Simulation summary

Q: What does r2SCAN meta-GGA give for BaTh(PO₄)₂ (C2/c)?
A: The rms displacement at 298 K (Ba, a) is 0.093 Å, the rms displacement at 298 K (Ba, b) is 0.127 Å, the rms displacement at 298 K (Ba, c) is 0.131 Å, the rms displacement at 298 K (Th, a) is 0.080 Å, the rms displacement at 298 K (Th, b) is 0.078 Å and the rms displacement at 298 K (Th, c) is 0.091 Å.

Q: What does HSE06+SOC give for valence-band holes in C₆H₄N₁₀S₂Zn (C2/c) (remark: The holes are so heavy that they may hop rather than move in bands, which the calculation assumes)?
A: The Seebeck coefficient at 600 K (doping 1e+18 per cm³) is 796 μV/K, the Seebeck coefficient at 600 K (doping 1e+19 per cm³) is 597 μV/K, the Seebeck coefficient at 600 K (doping 1e+20 per cm³) is 399 μV/K and the Seebeck coefficient at 600 K (doping 1e+21 per cm³) is 200 μV/K.

Q: What does r²SCAN+rVV10 and r²SCAN give for C₄H₁₀Hg₂O₆P₂ (P2₁/c)?
A: The electron Frohlich coupling is 4.86, the electron polaron binding is 200 meV, the electron polaron mass is 9.3 m_e, the hole Frohlich coupling is 8.89 and the mean longitudinal polar phonon is 38 meV.

Task: estimate the r2SCAN meta-GGA result for lead fluoride sulfate (C2/c).
Answer: isochoric specific heat at 298 K 0.315 J/(g K)

Task: estimate the r2SCAN meta-GGA result for CaHgSn (P6₃mc).
Answer: electron phonon coupling lambda 0.18, three lowest branches share of lambda 32 %, superconducting temperature 0.00 K, superconducting temperature anisotropic 0.00 K, Sommerfeld coefficient with phonon enhancement 1.1 mJ/(K² mol of formula units) and states of both spins at Fermi level 0.13 per eV per atom

Q: What does r²SCAN+SOC give for valence-band holes in Ag₃VSeS₃ (R3m) (remark: The undoped crystal's own electrons and holes change the coefficient by 10 μV/K or more up to 10¹⁸ per cm³ at 600 K and up to 10¹⁹ at 900 K, and the second set's often at heavier doping and lower temperature too. Those values hang on the gap, and on giving electrons and holes the same relaxation time. r2SCAN usually makes a gap too narrow. HSE06 gives these bands a gap of 1.67 eV)?
A: The Seebeck coefficient at 600 K (doping 1e+18 per cm³) is 664 μV/K, the Seebeck coefficient at 600 K (doping 1e+19 per cm³) is 478 μV/K, the Seebeck coefficient at 600 K (doping 1e+20 per cm³) is 286 μV/K and the Seebeck coefficient at 600 K (doping 1e+21 per cm³) is 117 μV/K.

Q: What does r²SCAN+rVV10 and r²SCAN give for TiF4 (P-1)?
A: The strongest infrared line is 531 cm-1, the strongest infrared line's intensity is 391 km/mol, the total infrared intensity is 1830 km/mol and the highest polar longitudinal frequency is 850 cm-1.

Q: What does r²SCAN+SOC give for electrons in Na3BiO(OH)4·2H2O (P-1)?
A: The Seebeck coefficient at 300 K (doping 1e+18 per cm³) is -635 μV/K, the Seebeck coefficient at 300 K (doping 1e+19 per cm³) is -436 μV/K, the Seebeck coefficient at 300 K (doping 1e+20 per cm³) is -239 μV/K and the Seebeck coefficient at 300 K (doping 1e+21 per cm³) is -57 μV/K.

Task: estimate the r2SCAN meta-GGA result for barium metaniobate (Pbam).
Answer: electronic permittivity 4.86, ionic permittivity 90.7, refractive index 2.20, birefringence 0.281, reflectance below the gap 0.141 and electronic polarisability 16.8 Å³ per formula unit

Task: estimate the r²SCAN+U result for MnFeSbO₆ (P4₂nm) (at T = 300 K).
Answer: frequency below which heat is carried (50%) 91 cm-1 and frequency below which heat is carried (90%) 214 cm-1

Q: What does r2SCAN meta-GGA give for Cu₂CdGeSe₂S₂ (Fmm2) (at T = 300 K)?
A: The cubic forces at classical thermal displacements percent of harmonic is 22, the four phonon percent of heat carrying phonons scattering is 17 and the tunnelling percent of conductivity is 3.

Task: estimate the r2SCAN meta-GGA result for CaSc₂S₄ (Pnma) (at T = 300 K).
Answer: median speed (heat carriers along the best direction) 2.3 km/s and median lifetime (heat carriers along the best direction) 3.2 ps

Task: estimate the r2SCAN meta-GGA result for HfTiSi₂O₈ (I-4m2).
Answer: rms displacement at 298 K (O, c) 0.065 Å and rms displacement at 298 K (O, perpendicular to c) 0.077 Å

Q: What does r²SCAN+SOC give for electron transport in Nb₂PdS₆ (C2/m) (remark: The undoped crystal's own electrons and holes change the coefficient by 10 μV/K or more up to 10²¹ per cm³ at 300 K, up to 10²¹ at 600 K and up to 10²¹ at 900 K, and the second set's often at heavier doping and lower temperature too. Those values hang on the overlap, and on giving electrons and holes the same relaxation time. r2SCAN can close a real gap. HSE06 gives these bands a gap of 0.01 eV)?
A: The Seebeck coefficient at 600 K (doping 1e+18 per cm³) is -21 μV/K, the Seebeck coefficient at 600 K (doping 1e+19 per cm³) is -21 μV/K, the Seebeck coefficient at 600 K (doping 1e+20 per cm³) is -22 μV/K and the Seebeck coefficient at 600 K (doping 1e+21 per cm³) is -19 μV/K.

Q: What does r²SCAN+rVV10 give for KFeSe2 (C2/c)?
A: The rms displacement at 298 K (K, a) is 0.175 Å, the rms displacement at 298 K (K, b) is 0.165 Å, the rms displacement at 298 K (K, c) is 0.163 Å, the rms displacement at 298 K (Fe, a) is 0.125 Å, the rms displacement at 298 K (Fe, b) is 0.132 Å and the rms displacement at 298 K (Fe, c) is 0.101 Å.

Task: estimate the HSE06+SOC result for valence-band holes in Ba₂ZnF₆ (Cmce) (remark: The holes are so heavy that they may hop rather than move in bands, which the calculation assumes).
Answer: Seebeck coefficient at 300 K (doping 1e+18 per cm³) 768 μV/K, Seebeck coefficient at 300 K (doping 1e+19 per cm³) 570 μV/K, Seebeck coefficient at 300 K (doping 1e+20 per cm³) 374 μV/K and Seebeck coefficient at 300 K (doping 1e+21 per cm³) 189 μV/K